Sr on Ag's site in Ag2W2O7 (P-1) (site 2i at 0.22 0.83 0.54) was studied in hybrid DFT (HSE06) (remark: further charges may be stable), where its transition level ε(+/0) measured from the VBM equals 2.79 eV and its transition level ε(+/0) measured down from the CBM equals 0.07 eV.

The Nb_{Mo} defect in majindeite (Mg2Mo3O8) was studied in hybrid DFT (HSE06), where its transition level ε(+/0) measured from the VBM equals 1.00 eV, its transition level ε(+/0) measured down from the CBM equals 1.99 eV, its transition level ε(0/-) measured from the VBM equals 1.78 eV and its transition level ε(0/-) measured down from the CBM equals 1.21 eV.

The (Hf_{Al}–C_{Al}) defect complex in corundum (Al2O3) was studied in PBE0 (remark: C_Al–Hf_Al(0) has rearranged away from the named sites), where its transition level ε(2+/0) measured from the VBM equals 4.65 eV.

The V_{Se} defect in CuAlTeSe (Cc) was studied in r2SCAN with HSE06 band edges, where its transition level ε(2+/0) measured from the VBM equals 0.22 eV, its transition level ε(2+/0) measured down from the CBM equals 1.94 eV, its transition level ε(0/-) measured from the VBM equals 1.18 eV, its transition level ε(0/-) measured down from the CBM equals 0.98 eV, its transition level ε(-/2-) measured from the VBM equals 1.69 eV and its transition level ε(-/2-) measured down from the CBM equals 0.47 eV.

Within r2SCAN with HSE06 band edges, the H_{i} defect in scheelite-type KTcO4 (I41/a) is found to have a transition level ε(+/0) measured from the VBM of 3.25 eV and a transition level ε(+/0) measured down from the CBM of 1.52 eV.

Within DD-RSH-CAM, the In_{Cd} defect in Cd3ZnO4 (Pmn21) (on the 4b lattice site at 0.25, 0.33, 0.5) (remark: further charges may be stable) is found to have a transition level ε(+/0) measured from the VBM of 1.90 eV and a transition level ε(+/0) measured down from the CBM of 0.01 eV.

Within hybrid DFT (HSE06), the Co_{Al} defect in 4H-AlN (2b position, fractional coordinates 1/3, 2/3, 0.25) is found to have a transition level ε(+/0) measured from the VBM of 0.69 eV, a transition level ε(+/0) measured down from the CBM of 4.61 eV, a transition level ε(0/-) measured from the VBM of 2.10 eV and a transition level ε(0/-) measured down from the CBM of 3.21 eV.

Within DFT (r2SCAN), the (P_{In}–Cd_{In}) defect complex in zinc-blende InP is found to have a transition level ε(+/0) measured from the VBM of 0.93 eV and a transition level ε(0/-) measured from the VBM of 1.06 eV.

The Al_{Si} defect in sillimanite (Al2SiO5) was studied in DD-RSH-CAM, where its transition level ε(+/0) measured from the VBM equals 0.98 eV, its transition level ε(+/0) measured down from the CBM equals 8.57 eV, its transition level ε(0/-) measured from the VBM equals 3.49 eV and its transition level ε(0/-) measured down from the CBM equals 6.06 eV.

Within hybrid DFT (HSE06), the F_{i} defect in ZnAsF5 (C2/c) is found to have a transition level ε(+/-) measured from the VBM of 3.08 eV and a transition level ε(+/-) measured down from the CBM of 3.46 eV.

Ga vacancy in AgGaP2Se6 (P-31c) was studied in r2SCAN+rVV10 with HSE06 band edges (remark: further charges may be stable), where its transition level ε(0/-) measured from the VBM equals 0.19 eV and its transition level ε(0/-) measured down from the CBM equals 1.17 eV.

Within r2SCAN+rVV10 with HSE06 band edges, F on Se's site in BiIn2Se4 (P4/nnc) is found to have a transition level ε(+/-) measured from the VBM of 1.45 eV and a transition level ε(+/-) measured down from the CBM of 0.84 eV.

The V_{I} defect in rhombohedral BiI3 (R-3) was studied in r2SCAN+rVV10 with HSE06 band edges (remark: further charges may be stable), where its transition level ε(+/-) measured from the VBM equals 1.68 eV and its transition level ε(+/-) measured down from the CBM equals 1.40 eV.

The N_{Te} defect in AgZn2AlTe4 (I-42m) was studied in r2SCAN+rVV10 with HSE06 band edges, where its transition level ε(0/-) measured from the VBM equals 0.05 eV and its transition level ε(0/-) measured down from the CBM equals 2.03 eV.

Within r2SCAN with HSE06 band edges, Ni on Zn's site in ZnAlON (Pmc21) (remark: further charges may be stable) is found to have a transition level ε(+/0) measured from the VBM of 0.99 eV, a transition level ε(+/0) measured down from the CBM of 2.45 eV, a transition level ε(0/-) measured from the VBM of 3.06 eV and a transition level ε(0/-) measured down from the CBM of 0.38 eV.

The Si_{B} defect in Li3BN2 (P21/c) was studied in DD-RSH-CAM, where its transition level ε(+/-) measured from the VBM equals 3.64 eV, its transition level ε(+/-) measured down from the CBM equals 2.28 eV, its transition level ε(-/2-) measured from the VBM equals 5.45 eV, its transition level ε(-/2-) measured down from the CBM equals 0.48 eV, its transition level ε(2-/3-) measured from the VBM equals 5.67 eV and its transition level ε(2-/3-) measured down from the CBM equals 0.25 eV.